Q: What does PET-MAD-S 1.6 (machine-learned potential) give for Sc$_2$AlF$_9$ (P-3m1, no. 164) (-2.4% biaxial strain in the (0001) plane)?
A: The energy difference ΔE with respect to the unstrained lattice is 6.041 meV/atom and the avg. in-plane stress (+ = tension) is -2.785 GPa.

Q: What does mBEEF give for Hf$_2$S (P6$_3$/mmc, no. 194) (+2.4% biaxial strain in the (10-10) plane)?
A: The energy difference ΔE with respect to the unstrained lattice is 17.09 meV/atom and the avg. in-plane stress (+ = tension) is 5.839 GPa.

Q: What does Stillinger-Weber (force field) give for Zn$_5$S$_2$Se$_2$Te (R3m, no. 160) (+3% biaxial strain in the (10-10) plane, other dimensions held)?
A: The energy difference ΔE with respect to the unstrained lattice is 24.71 meV/atom and the avg. in-plane stress (+ = tension) is 5.378 GPa.

Task: estimate the rSCAN result for GaAl$_2$P$_3$ (P3m1, no. 156) (+3% uniaxial strain along [0001]).
Answer: energy difference ΔE with respect to the unstrained lattice 9.128 meV/atom and uniaxial stress (+ tensile, − compressive) 4.816 GPa